bischofite (MgCl₂·6H₂O) by r²SCAN+rVV10 shifted to the HSE06 gap -> RI (long-wavelength limit) 1.53, electronic contribution to the dielectric constant 2.35, n(589 nm) 1.55, long-wavelength Δn 0.037, birefringence Δn at 589 nm 0.038, Abbe value 59 [experimental value: refractive index = 1.495 (bischofite, at 589 nm), size of the birefringence = 0.034 (bischofite, at 589 nm)]
Sr5Al9 (R-3m) by DFT (r2SCAN) -> C11 94.8 GPa, C12 23.0 GPa, C13 20.8 GPa, C33 94.8 GPa, C44 33.7 GPa, C14 8.4 GPa
TiCo4Al5 (P4/mmm) by DFT (r2SCAN) -> mean Bader basin volume V_Bader of Ti 13.0 Å3, mean Bader basin volume V_Bader of Co 18.4 Å3, mean Bader basin volume V_Bader of Al 7.3 Å3
Sr3Ni2Ga3 (C2/m) by DFT (r2SCAN) -> ε1 at 633 nm -4.8, imaginary permittivity ε″ at 633 nm 11